Compound & Case & Method & Remark & O 1s binding energy relative to the average for oxygen in the defect-free film [eV] \\
\hline
reduced-density amorphous InGaZnO₄ (ρ = 5.53 g cm⁻³) & O atom (neighbours Ga at 1.86 Å (which has 5 O), Zn at 2.08 Å (5 O), In at 2.25 Å (5 O); 3.36 Å from the defect) at an O vacancy holding one H (charge -1; as H on metal; the missing O was bonded to 3 In and 1 Ga; nearest metals Zn at 1.4 Å, In at 1.8 Å, In at 2.3 Å, Ga at 3.0 Å and Ga at 3.5 Å) & HSE06 ΔSCF on r²SCAN geometries & not checked against measurements; a learned potential made the glass; metals trap two of the electrons, and in HSE06 such forms are almost never as stable as charge +1; includes a lasting rearrangement of the glass; without the cell's charged background, about 0.2 eV higher per unit of positive charge & -1.30 \\